DFT results

compound  space group  case  theory  mean transverse strain ε_trans [%]
CuMgSe2  R3m  -1% uniaxial strain along [0001]  DFT-PBEsol  0.366
ordered Sn0.2Si0.3Ge0.5  R3m  uniaxial strain ∥ [0001]: -1.5%  DFT-PBE  0.274